First-principles data

compound; method; remark; theoretical optical gap E_opt from Tauc extrapolation [eV]; optical constant n at 633 nm
amorphous Zn0.5Si0.25W0.2Mg0.05O1.65; r²SCAN with HSE06's shift; a learned potential made the glass; 4.45; 1.819
amorphous Bi0.63Pb0.17Te0.2O1.52; r²SCAN with HSE06's shift; a learned potential made the glass; 3.14; 2.316
amorphous Si0.5B0.36Al0.07P0.07O1.82; r²SCAN with HSE06's shift; a learned potential made the glass; 7.70; 1.483
amorphous Ti0.79Bi0.21Ox; r²SCAN with HSE06's shift; a learned potential made the glass; 3.66; 2.493